DFT results

Crystal; Symmetry; Functional; Onset of direct absorption at 1 per μm [eV]; Computed onset above band gap [eV]; Onset of direct absorption at 10 per μm [eV]; Direct absorption at 589 nm [per μm]; Efficiency of an ideal solar cell 0.5 μm thick by direct absorption [%]
NH4Al(CO3)(OH)2; No. 62; r2SCAN+rVV10 shifted to the HSE06 gap; 8.11; 0.72; 8.34; 0.00; 0.0
olivine Co2SiO4; -; r2SCAN+U shifted to the HSE06 gap; 4.42; 0.28; 5.68; 0.00; 0.0
RbCd2ScBr8; No. 12; r2SCAN+rVV10 shifted to the HSE06 gap; 3.91; 0.33; 4.42; 0.00; 0.2
Ba2FeAs2O6; No. 12; r2SCAN+U shifted to the HSE06 gap; 3.15; 0.15; 4.21; 0.00; 2.3
Rb2U3WO12; No. 12; r2SCAN+U shifted to the HSE06 gap; 2.91; 0.01; 4.52; 0.00; 0.8
Cs2Hg2UCl6; C2/m; r2SCAN+rVV10 shifted to the HSE06 gap; 3.92; 0.96; 4.08; 0.00; 0.6
K2Li2TeSe; P4mm; r2SCAN+rVV10 shifted to the HSE06 gap; 3.37; 0.05; 4.19; 0.00; 1.8
SrAu2F8; No. 97; r2SCAN shifted to the HSE06 gap; 4.93; 0.55; 6.69; 0.00; 0.0
C6H6IKO4S; No. 14; r2SCAN+rVV10 shifted to the HSE06 gap; 4.68; 0.01; 4.84; 0.00; 0.0
C2H6Br2S; No. 14; r2SCAN+rVV10 shifted to the HSE06 gap; 3.53; 0.01; 3.63; 0.00; 1.1
Sr2FeNbO6; P4/mmm; r2SCAN+U shifted to the HSE06 gap; 3.64; 0.56; 4.12; 0.00; 0.7
C15H11BrO3S; P-1; r2SCAN+rVV10 shifted to the HSE06 gap; 3.92; 0.01; 3.92; 0.00; 0.1
AgAsF6; No. 163; r2SCAN shifted to the HSE06 gap; 4.90; 0.45; 6.10; 0.00; 0.0
Cs2ZnGeS4; No. 70; r2SCAN+rVV10 shifted to the HSE06 gap; 4.13; 0.16; 5.10; 0.00; 0.0
scheelite-type NaIO4; I41/a; r2SCAN shifted to the HSE06 gap; 3.96; 0.05; 4.57; 0.00; 0.0
FrScO2; No. 33; r2SCAN shifted to the HSE06 gap; 5.41; 0.80; 6.12; 0.00; 0.0
Cs2As2O5; P1; r2SCAN shifted to the HSE06 gap; 5.47; 0.17; 5.59; 0.00; 0.0
CmCO; No. 12; r2SCAN shifted to the HSE06 gap; 3.94; 0.27; 4.39; 0.00; 0.1
NaYSn2Br8; No. 10; r2SCAN+rVV10 shifted to the HSE06 gap; 3.39; 0.01; 3.68; 0.00; 1.6
MgPtO3; No. 161; r2SCAN shifted to the HSE06 gap; 2.92; 0.10; 3.22; 0.00; 5.5
KTaSBr4; No. 5; r2SCAN+rVV10 shifted to the HSE06 gap; 3.13; 0.26; 3.63; 0.00; 3.1
PbGaF5; No. 87; r2SCAN shifted to the HSE06 gap with spin–orbit coupling; 6.16; 0.19; 6.42; 0.00; 0.0
Na4Y3BiO8; R-3m; r2SCAN shifted to the HSE06 gap with spin–orbit coupling; 3.99; 0.23; 3.99; 0.00; 0.0
Rb5GaCl6; C2/m; r2SCAN+rVV10 shifted to the HSE06 gap; 5.25; 0.01; 5.38; 0.00; 0.0